Compound	Functional	Remark	Forward barrier Ea,fwd, referenced to the adsorbed reactant [eV]
the reaction CNC(CH3)NC* → CNC(CH2)NC* + H* on Ru(0001)	optB88-vdW//rev-vdW-DF2	the same calculation in rev-vdW-DF2 missed its lab check	1.04
H-transfer step from adsorbed CHCHCHCHCC to the Mo(111) surface, CHCHCHCHCC* → CCHCHCHCC* + H*	rev-vdW-DF2	this method missed its lab check	0.14